Relaxed structures from a DFT study of a free-standing (111) film of 6 cation layers cut from monoclinic (P21/c) ZrO2; bare, doped with 1 La for Zr and 1 interstitial H per 49 Å² cell

They can include metastable forms, forms that only their symmetry keeps from distorting, and reference structures, such as a clean host or a free molecule. Many lattices were held, and may come from another functional. Learned potentials proposed many of the starting structures, and made any amorphous part.

A film (1 H, 1 La, 48 O and 23 Zr atoms), relaxed in r2SCAN+rVV10:
73
Lattice="7.3283 0 0 -3.1496 6.743 0 0 0 31.4" pbc="T T F"
O -1.179 6.093 6.998
O -0.34 1.22 7.337
O 1.753 5.415 7.262
O 3.468 2.056 7.518
Zr 1.639 1.054 7.945
Zr 5.23 0.652 8.005
Zr -0.151 4.854 8.192
Zr 3.184 4.11 8.266
O 1.273 3.226 8.61
O 5.252 4.102 8.65
O 0.13 6.645 9.122
O 3.114 5.968 9.268
O 5.489 1.617 9.798
O 1.107 0.965 9.997
O 3.267 3.415 10.22
O -0.17 4.4 10.405
Zr 5.292 3.41 10.736
Zr 1.352 2.94 10.846
Zr 6.552 0.21 11.025
Zr -0.493 6.506 11.134
O -2.389 5.518 11.469
O 1.503 6.536 11.658
O -0.473 2.201 11.86
O 2.391 1.521 12.118
O 1.816 3.962 12.583
O 4.697 3.259 12.822
O -0.43 5.64 13.104
O 3.47 6.681 13.269
Zr 1.567 5.697 13.632
Zr -2.339 5.223 13.707
Zr 6.25 2.054 13.93
Zr 2.821 2.528 13.859
O 4.345 1.077 14.301
O 0.911 2.129 14.481
O 3.114 4.486 14.72
O -1.351 3.788 14.976
O -1.907 6.259 15.446
O 0.954 5.557 15.688
O 6.307 1.205 15.921
O 2.873 2.228 16.105
Zr 4.397 0.78 16.525
Zr 0.967 1.263 16.474
Zr -0.906 4.813 16.721
Zr 2.513 4.335 16.785
O 0.631 3.375 17.162
O 4.515 4.381 17.318
O 2.53 0.044 17.587
O 2.287 6.101 17.771
O 4.781 1.779 18.289
O 0.372 1.114 18.526
O 2.581 3.599 18.83
O -0.853 4.521 18.951
Zr 4.597 3.544 19.304
Zr 5.884 0.372 19.489
Zr 0.708 3.1 19.471
Zr -1.193 6.66 19.64
O 4.306 5.655 20.001
O 0.813 6.591 20.171
O 6.124 2.306 20.367
O 1.747 1.657 20.59
O 0.787 4.032 21.277
O 4.095 3.466 21.394
O 6.003 0.094 21.64
O -1.194 6.04 21.966
Zr 0.933 5.916 22.132
Zr 4.212 5.318 22.18
Zr 5.647 2.125 22.433
La 2.047 2.505 22.743
O 4.025 1.074 23.067
O 2.401 4.886 23.205
O -0.054 1.92 23.427
O 5.146 3.912 23.618
H -1.66 4.092 24.402

A film (1 H, 1 La, 48 O and 23 Zr atoms), relaxed in r2SCAN+rVV10:
73
Lattice="7.3283 0 0 -3.1496 6.743 0 0 0 31.6" pbc="T T F"
O -1.174 6.128 6.978
O 1.758 5.453 7.243
O -0.333 1.261 7.309
O 3.474 2.091 7.498
Zr 1.645 1.089 7.924
Zr 5.239 0.692 7.979
Zr 3.19 4.15 8.247
Zr -0.145 4.891 8.174
O 1.28 3.263 8.59
O 5.259 4.133 8.628
O 0.136 6.681 9.102
O 3.131 6.011 9.238
O 5.489 1.648 9.778
O 1.113 1.001 9.976
O 3.27 3.464 10.203
O -0.167 4.431 10.388
Zr 5.296 3.44 10.713
Zr 1.358 2.971 10.825
Zr 6.556 0.24 11.003
Zr -0.488 6.541 11.114
O -2.382 5.552 11.448
O 1.513 6.551 11.632
O -0.467 2.225 11.839
O 2.417 1.562 12.084
O 1.801 3.983 12.577
O 4.703 3.29 12.799
O -0.429 5.703 13.092
O 3.471 6.703 13.253
Zr 1.573 5.723 13.614
Zr -2.333 5.249 13.681
Zr 2.827 2.551 13.842
Zr 6.258 2.079 13.91
O 4.36 1.106 14.284
O 0.926 2.117 14.453
O 3.124 4.501 14.704
O -1.307 3.829 14.924
O -1.939 6.262 15.448
O 0.97 5.582 15.673
O 6.309 1.29 15.926
O 2.873 2.237 16.09
Zr 4.411 0.795 16.514
Zr 0.981 1.277 16.457
Zr -0.895 4.821 16.691
Zr 2.531 4.358 16.778
O 0.649 3.398 17.141
O 4.543 4.324 17.288
O 2.55 0.025 17.559
O 2.381 6.15 17.719
O 4.686 1.743 18.32
O 0.443 1.15 18.532
O 2.576 3.656 18.832
O -0.835 4.527 18.933
Zr 4.607 3.544 19.286
Zr 0.706 3.1 19.44
Zr 5.891 0.385 19.496
Zr -1.155 6.628 19.621
O 4.304 5.701 19.939
O 0.883 6.447 20.148
O 6.149 2.304 20.26
O 1.884 1.669 20.597
O 4.082 3.53 21.361
O 0.768 3.87 21.359
O 6.015 0.091 21.719
O -1.134 5.845 21.735
Zr 0.925 5.948 22.138
Zr 4.23 5.368 22.158
Zr 2.229 2.596 22.42
La 5.997 2.356 22.621
O 3.771 1.146 22.892
O 2.393 4.697 23.118
O 0.741 1.826 23.372
O 5.158 4.405 23.834
H 4.608 4.35 24.622

A film (1 H, 1 La, 48 O and 23 Zr atoms), relaxed in r2SCAN+rVV10:
73
Lattice="7.3283 0 0 -3.1496 6.743 0 0 0 31.4" pbc="T T F"
O -1.18 6.151 7.014
O -0.34 1.279 7.35
O 1.751 5.472 7.275
O 3.467 2.114 7.533
Zr 5.231 0.71 8.017
Zr 1.638 1.11 7.961
Zr -0.151 4.912 8.208
Zr 3.182 4.168 8.281
O 1.272 3.284 8.626
O 5.251 4.159 8.664
O 0.129 6.703 9.137
O 3.114 6.027 9.279
O 5.486 1.674 9.811
O 1.106 1.023 10.012
O 3.265 3.477 10.236
O -0.173 4.457 10.422
Zr 5.29 3.466 10.747
Zr 1.351 2.997 10.863
Zr 6.547 0.267 11.038
Zr -0.495 6.564 11.15
O -2.392 5.575 11.482
O 1.501 6.592 11.673
O -0.475 2.255 11.874
O 2.397 1.581 12.128
O 1.806 4.017 12.606
O 4.695 3.313 12.832
O -0.435 5.706 13.122
O 3.465 6.734 13.285
Zr -2.343 5.275 13.71
Zr 1.561 5.757 13.656
Zr 6.246 2.105 13.943
Zr 2.821 2.582 13.875
O 4.347 1.138 14.323
O 0.914 2.165 14.49
O 3.119 4.536 14.734
O -1.344 3.845 14.979
O -1.926 6.299 15.46
O 0.963 5.62 15.709
O 6.308 1.278 15.944
O 2.87 2.28 16.124
Zr 0.973 1.302 16.474
Zr 4.406 0.849 16.573
Zr -0.919 4.858 16.729
Zr 2.534 4.397 16.797
O 0.632 3.43 17.163
O 4.517 4.431 17.352
O 2.529 0.075 17.591
O 2.315 6.169 17.78
O 4.785 1.852 18.345
O 0.386 1.173 18.54
O 2.578 3.627 18.822
O -0.864 4.542 18.974
Zr 0.688 3.113 19.375
Zr 4.56 3.631 19.405
Zr 5.87 0.391 19.532
Zr -1.203 6.655 19.653
O 4.257 5.735 19.986
O 0.834 6.545 20.114
O 6.134 2.353 20.423
O 1.82 1.708 20.601
O 0.974 4.024 21.18
O 4.084 3.471 21.539
O -1.066 5.929 21.74
O 5.827 0.164 21.785
Zr 0.89 5.88 22.105
Zr 5.542 2.159 22.407
Zr 2.005 2.651 22.42
La 4.305 5.551 22.733
O 3.726 1.258 22.946
O 0.273 1.85 23.071
O 2.089 4.595 23.323
O -1.718 3.725 23.844
H -0.927 3.644 24.386

A film (1 H, 1 La, 48 O and 23 Zr atoms), relaxed in r2SCAN+rVV10:
73
Lattice="7.3283 0 0 -3.1496 6.743 0 0 0 30.6" pbc="T T F"
O -1.21 6.077 6.995
O -0.37 1.204 7.331
O 1.721 5.4 7.26
O 3.437 2.04 7.514
Zr 1.609 1.036 7.942
Zr 5.2 0.637 7.998
Zr -0.182 4.839 8.191
Zr 3.154 4.095 8.265
O 1.242 3.21 8.607
O 5.221 4.085 8.646
O 0.097 6.63 9.12
O 3.085 5.955 9.262
O 5.459 1.601 9.792
O 1.074 0.95 9.994
O 3.235 3.403 10.218
O -0.203 4.382 10.404
Zr 5.261 3.391 10.732
Zr 1.32 2.922 10.841
Zr 6.518 0.195 11.02
Zr -0.526 6.49 11.133
O -2.424 5.5 11.463
O 1.469 6.52 11.651
O -0.504 2.181 11.862
O 2.365 1.508 12.109
O 1.773 3.941 12.584
O 4.663 3.229 12.811
O -0.464 5.634 13.105
O 3.429 6.663 13.263
Zr 1.533 5.68 13.631
Zr -2.381 5.198 13.685
Zr 6.218 2.021 13.935
Zr 2.794 2.512 13.853
O 4.315 1.065 14.316
O 0.888 2.083 14.479
O 3.088 4.46 14.704
O -1.375 3.765 14.954
O -2.007 6.217 15.421
O 0.969 5.552 15.688
O 6.274 1.205 15.972
O 2.856 2.242 16.115
Zr 0.963 1.232 16.458
Zr 4.351 0.775 16.557
Zr -0.968 4.786 16.698
Zr 2.49 4.342 16.779
O 0.625 3.367 17.139
O 4.456 4.4 17.348
O -0.631 6.736 17.439
O 2.196 6.102 17.86
O 4.646 1.722 18.431
O 0.402 1.159 18.54
O 2.54 3.641 18.837
O -0.934 4.371 18.876
Zr 0.659 3.082 19.387
Zr 4.526 3.509 19.39
Zr 6.018 0.346 19.5
La -0.889 6.625 19.84
O 4.208 5.685 20.312
O 6.253 2.217 20.492
O 1.821 1.978 20.735
O 4.456 0.062 20.757
O 0.539 4.395 21.151
O 4.129 3.341 21.438
H 0.284 3.736 21.842
O -1.096 6.244 22.319
Zr 4.375 5.265 22.485
Zr 5.728 2.222 22.606
Zr 2.304 2.487 22.584
Zr 1.059 6.041 22.584
O 6.182 0.14 22.804
O 0.372 2.463 23.06
O 2.37 4.475 23.12
O 3.871 1.3 23.277
O 5.301 3.914 23.605

A film (1 H, 1 La, 48 O and 23 Zr atoms), relaxed in r2SCAN+rVV10:
73
Lattice="7.3283 0 0 -3.1496 6.743 0 0 0 30.6" pbc="T T F"
O -1.203 6.078 6.98
O 1.724 5.397 7.245
O -0.367 1.194 7.317
O 3.441 2.039 7.499
Zr 1.611 1.035 7.93
Zr 5.201 0.634 7.984
Zr 3.156 4.091 8.249
Zr -0.178 4.839 8.176
O 1.243 3.208 8.592
O 5.221 4.091 8.633
O 0.099 6.632 9.107
O 3.073 5.947 9.257
O 5.471 1.606 9.772
O 1.075 0.949 9.981
O 3.24 3.383 10.199
O -0.197 4.386 10.385
Zr 5.264 3.394 10.716
Zr 1.322 2.925 10.83
Zr 6.519 0.201 11.004
Zr -0.525 6.49 11.12
O -2.427 5.499 11.446
O 1.464 6.546 11.644
O -0.505 2.193 11.847
O 2.339 1.498 12.115
O 1.804 3.96 12.553
O 4.661 3.23 12.796
O -0.457 5.589 13.076
O 3.433 6.677 13.239
Zr 1.532 5.692 13.617
Zr -2.386 5.206 13.667
Zr 2.792 2.531 13.838
Zr 6.212 2.029 13.915
O 4.302 1.07 14.297
O 0.87 2.143 14.466
O 3.084 4.491 14.69
O -1.434 3.754 14.977
O -1.951 6.256 15.358
O 0.963 5.563 15.676
O 6.281 1.136 15.924
O 2.859 2.282 16.082
Zr 0.953 1.257 16.426
Zr 4.339 0.803 16.533
Zr -0.973 4.826 16.672
Zr 2.483 4.372 16.769
O 0.594 3.383 17.112
O 2.507 0.052 17.402
O 4.431 4.554 17.359
O 2.074 6.093 17.925
O 4.743 1.83 18.317
O 0.364 1.168 18.498
O 2.556 3.531 18.764
O -0.93 4.437 18.867
Zr 0.623 3.09 19.333
Zr 4.527 3.579 19.366
Zr 5.963 0.438 19.477
La -0.914 6.686 19.792
O 4.097 5.725 20.263
O -1.103 2.367 20.466
H 1.959 4.706 20.589
O 4.389 0.332 20.75
O 1.682 1.947 20.751
O 1.051 4.538 20.892
O 4.036 3.436 21.394
O -1.051 6.01 22.162
Zr 4.309 5.296 22.469
Zr 5.688 2.304 22.578
Zr 2.159 2.648 22.557
Zr 1.007 6.154 22.553
O 6.159 0.235 22.732
O 0.3 2.506 23.133
O 3.735 1.365 23.215
O 2.312 4.609 23.165
O 5.156 3.937 23.62

A film (1 H, 1 La, 48 O and 23 Zr atoms), relaxed in r2SCAN+rVV10:
73
Lattice="7.3283 0 0 -3.1496 6.743 0 0 0 30.6" pbc="T T F"
O -1.227 6.178 7.022
O 1.715 5.506 7.283
O -0.378 1.329 7.355
O 3.427 2.144 7.541
Zr 5.196 0.744 8.023
Zr 1.599 1.142 7.965
Zr -0.19 4.94 8.212
Zr 3.149 4.205 8.287
O 1.241 3.318 8.634
O 5.22 4.174 8.668
O 0.096 6.726 9.139
O 3.109 6.073 9.264
O 5.43 1.693 9.829
O 1.077 1.056 10.017
O 3.227 3.548 10.25
O -0.21 4.478 10.433
Zr 5.257 3.49 10.755
Zr 1.323 3.022 10.864
Zr 6.515 0.283 11.044
Zr -0.524 6.593 11.152
O -2.416 5.608 11.491
O 1.483 6.563 11.663
O -0.499 2.262 11.875
O 2.428 1.63 12.094
O 1.73 4.008 12.645
O 4.678 3.345 12.841
O -0.476 5.814 13.147
O 3.428 6.74 13.311
Zr -2.36 5.301 13.73
Zr 1.532 5.757 13.659
Zr 6.239 2.13 13.948
Zr 2.803 2.576 13.88
O 4.364 1.158 14.335
O 0.917 2.087 14.477
O 3.105 4.512 14.745
O -1.278 3.902 14.922
O -2.039 6.255 15.553
O 0.919 5.62 15.683
O 6.282 1.505 16.02
O 2.848 2.24 16.136
Zr 0.959 1.299 16.502
Zr 4.426 0.841 16.563
Zr -0.885 4.797 16.735
Zr 2.562 4.374 16.808
O 0.726 3.437 17.211
O 4.569 4.27 17.397
O 2.51 6.221 17.522
O -0.564 6.723 17.586
O 4.514 1.726 18.488
O 0.561 1.206 18.596
O 2.58 3.966 19.027
O -0.784 4.479 18.976
Zr 4.649 3.503 19.421
Zr 0.763 3.133 19.546
Zr -1.047 6.692 19.606
La 5.93 0.094 19.673
O -2.564 5.62 20.459
O 6.19 2.361 20.573
O 0.644 6.43 20.614
O 1.866 1.679 20.693
O 3.933 3.379 21.425
O 0.921 4.004 21.46
O 2.86 6.641 22.196
Zr 2.159 2.554 22.535
Zr 4.299 5.024 22.541
Zr 0.98 5.823 22.526
Zr 5.806 2.077 22.603
O -1.161 6.089 22.969
O 3.893 1.215 23.059
O 0.448 1.829 23.249
H 1.709 0.184 23.374
O 2.456 4.449 23.438
O 5.399 3.711 23.578

A film (1 H, 1 La, 48 O and 23 Zr atoms), relaxed in r2SCAN+rVV10:
73
Lattice="7.3283 0 0 -3.1496 6.743 0 0 0 30.6" pbc="T T F"
O -1.211 6.047 7.015
O -0.367 1.177 7.342
O 1.718 5.354 7.259
O 3.431 2.014 7.497
Zr 5.189 0.61 7.979
Zr 1.608 1.009 7.958
Zr -0.166 4.819 8.206
Zr 3.146 4.045 8.262
O 1.245 3.179 8.622
O 5.233 4.034 8.65
O 0.11 6.608 9.131
O 3.1 5.913 9.245
O 5.381 1.532 9.764
O 1.128 0.926 10.014
O 3.242 3.36 10.23
O -0.166 4.393 10.413
Zr 5.281 3.369 10.689
Zr 1.33 2.907 10.881
Zr 6.511 0.15 10.984
Zr -0.509 6.483 11.162
O -2.379 5.476 11.435
O -0.516 2.155 11.658
O 1.466 6.531 11.725
O 2.262 1.451 12.268
O 1.739 3.906 12.657
O 4.601 3.289 12.804
O -0.457 5.541 13.159
O 3.458 6.526 13.209
Zr -2.401 5.143 13.667
Zr 1.55 5.658 13.706
La -0.916 2.063 13.973
Zr 2.872 2.53 13.957
O 4.212 0.971 14.471
O 3.124 4.522 14.798
O 1.109 2.384 14.884
H -0.827 6.669 14.903
O -1.523 3.933 15.21
O -1.671 6.482 15.355
O 0.981 5.54 15.841
O 6.442 1 16.177
O 3.043 2.324 16.38
Zr 4.472 0.802 16.72
Zr 1.033 1.391 16.747
Zr 2.566 4.387 16.909
Zr -0.864 4.845 16.865
O 0.614 3.406 17.364
O 4.512 4.665 17.5
O 2.512 0.095 17.71
O 2.161 6.087 18.065
O 4.945 1.886 18.424
O 0.409 1.175 18.776
O 2.616 3.526 18.901
O -0.839 4.607 19.125
Zr 4.587 3.625 19.444
Zr 0.702 3.181 19.6
Zr 5.88 0.431 19.729
Zr -1.205 6.708 19.856
O 4.253 5.72 20.191
O 3.958 0.027 20.385
O 6.136 2.426 20.597
O 1.746 1.766 20.821
O 1.009 4.188 21.318
O 3.963 3.478 21.457
O -1.159 6.019 21.932
O 5.966 0.165 21.977
Zr 0.906 6.038 22.332
Zr 4.236 5.273 22.391
Zr 5.608 2.337 22.638
Zr 2.023 2.735 22.598
O 3.77 1.336 23.086
O 0.255 2.187 23.257
O 2.345 4.724 23.333
O 5.267 4.038 23.585

A film (1 H, 1 La, 48 O and 23 Zr atoms), relaxed in r2SCAN+rVV10:
73
Lattice="7.3283 0 0 -3.1496 6.743 0 0 0 30.6" pbc="T T F"
O -1.205 6.043 7.02
O -0.369 1.144 7.343
O 1.716 5.352 7.27
O 3.437 2.002 7.519
Zr 5.195 0.59 8.001
Zr 1.607 1.002 7.967
Zr -0.176 4.81 8.215
Zr 3.147 4.044 8.275
O 1.237 3.169 8.627
O 5.221 4.047 8.658
O 0.099 6.607 9.144
O 3.057 5.894 9.291
O 5.472 1.56 9.778
O 1.07 0.91 10.015
O 3.244 3.318 10.219
O -0.195 4.365 10.412
Zr 5.269 3.35 10.711
Zr 1.323 2.904 10.882
Zr 6.516 0.171 11.023
Zr -0.523 6.475 11.164
O -2.43 5.442 11.469
O 1.453 6.562 11.695
O -0.533 2.175 11.848
O 2.284 1.473 12.168
O 1.857 3.994 12.564
O 4.644 3.194 12.83
O -0.462 5.515 13.103
O 3.458 6.648 13.236
Zr 4.898 5.103 13.627
Zr 1.545 5.708 13.678
Zr 6.165 2.024 13.931
Zr 2.724 2.537 13.915
O 4.111 0.999 14.269
O 0.805 2.228 14.432
O 3.104 4.54 14.753
H -0.822 6.511 14.778
O -1.459 3.714 15.083
O -1.627 6.26 15.266
O 6.089 0.944 15.717
O 0.942 5.544 15.781
O 2.925 2.349 16.168
Zr 4.312 0.822 16.66
La 0.755 1.275 16.685
Zr -0.881 4.801 16.836
Zr 2.534 4.414 16.877
O 0.611 3.529 17.395
O 4.515 4.633 17.418
O -0.566 6.727 17.74
O 2.309 6.183 17.939
O 4.964 1.906 18.319
O 2.608 3.561 18.868
O 0.408 1.174 18.969
O -0.883 4.568 19.153
Zr 4.579 3.605 19.443
Zr 0.716 3.182 19.627
Zr 5.882 0.417 19.716
Zr -1.203 6.68 19.877
O 4.236 5.679 20.183
O 0.826 6.7 20.359
O 6.085 2.397 20.588
O 1.863 1.79 20.824
O 0.966 4.152 21.361
O 3.963 3.467 21.466
O -1.16 6.029 21.933
O 5.97 0.143 21.972
Zr 0.922 6.023 22.336
Zr 4.241 5.254 22.393
Zr 5.622 2.316 22.639
Zr 2.041 2.705 22.612
O 3.792 1.311 23.099
O 0.266 2.134 23.25
O 2.356 4.712 23.335
O 5.29 4.023 23.58

A film (1 H, 1 La, 48 O and 23 Zr atoms), relaxed in r2SCAN+rVV10:
73
Lattice="7.3283 0 0 -3.1496 6.743 0 0 0 30.6" pbc="T T F"
O -1.231 6.112 7.02
O -0.381 1.279 7.35
O 1.712 5.433 7.266
O 3.42 2.084 7.507
Zr 5.177 0.696 7.993
Zr 1.592 1.079 7.958
Zr -0.175 4.882 8.204
Zr 3.142 4.127 8.262
O 1.249 3.253 8.625
O 5.229 4.093 8.656
O 0.106 6.662 9.131
O 3.127 6.005 9.224
O 5.336 1.593 9.792
O 1.136 1.001 10.011
O 3.23 3.489 10.246
O -0.172 4.445 10.418
Zr 5.27 3.447 10.708
Zr 1.338 2.968 10.877
Zr 6.513 0.193 10.985
Zr -0.505 6.533 11.157
O -2.37 5.566 11.443
O -0.513 2.198 11.638
O 1.488 6.524 11.727
O 2.343 1.525 12.223
O 1.675 3.911 12.714
O 4.616 3.386 12.821
O -0.454 5.604 13.173
O 3.464 6.571 13.264
Zr 1.537 5.7 13.72
Zr -2.345 5.253 13.784
La -0.877 2.145 13.912
Zr 2.911 2.552 13.941
O 4.289 1.037 14.497
O 3.094 4.54 14.844
O 1.158 2.251 14.861
O -1.535 3.877 15.232
O -1.886 6.365 15.573
H 6.786 0.04 15.761
O 0.952 5.549 15.849
O 6.445 0.878 16.136
O 3.039 2.32 16.412
Zr 4.378 0.773 16.724
Zr 1.174 1.343 16.74
Zr -0.944 4.863 16.849
Zr 2.497 4.367 16.927
O 0.579 3.37 17.33
O 4.461 4.59 17.536
O 2.591 0.105 17.758
O 2.164 6.069 18.055
O 4.994 1.865 18.366
O 0.418 1.114 18.744
O 2.579 3.465 18.906
O -0.863 4.59 19.116
Zr 4.562 3.582 19.426
Zr 0.66 3.142 19.573
Zr 5.885 0.398 19.715
Zr -1.216 6.673 19.88
O 4.233 5.678 20.193
O 3.955 0.018 20.379
O 6.117 2.387 20.577
O 1.698 1.729 20.821
O 0.995 4.162 21.292
O 3.945 3.436 21.451
O -1.169 5.983 21.929
O 5.961 0.137 21.977
Zr 0.901 6.007 22.322
Zr 4.217 5.232 22.385
Zr 5.582 2.3 22.627
Zr 1.996 2.708 22.584
O 3.752 1.298 23.078
O 0.23 2.169 23.25
O 2.325 4.694 23.321
O 5.243 4 23.58
